When Na$_2$MnSiO$_4$ [Pc] is calculated with r²SCAN+U, the magnetic moment per atom is 0.0 Bohr magnetons per atom.
We ran r²SCAN+rVV10 on KPbP [P6$_3$mc] and found that its magnetic moment per atom is 0.0 Bohr magnetons per atom.
We ran r2SCAN meta-GGA on MgCoGe [P4/nmm] (remark: the magnetic order is undecided) and found that its magnetic moment per atom is 0.0 Bohr magnetons per atom.
When AgAlSeS [I2$_1$2$_1$2$_1$] is calculated with r²SCAN+rVV10, the magnetic moment per atom is 0.0 Bohr magnetons per atom.
We ran r2SCAN meta-GGA on MnAl2Si [P21/c] and found that its magnetic moment per atom is 0.0 Bohr magnetons per atom.
We ran r²SCANh on WCd$_7$Zn$_8$Sn$_{16}$Sb$_{32}$ [P-4] and found that its magnetic moment per atom is 0.0 Bohr magnetons per atom.
We ran r2SCAN meta-GGA on GdSc$_2$N$_3$ [P-3m1] (remark: the magnetic order is undecided) and found that its magnetic moment per atom is 1.2 Bohr magnetons per atom.
We ran r2SCAN meta-GGA on Y$_8$CN$_3$ [R-3m] and found that its magnetic moment per atom is 0.0 Bohr magnetons per atom.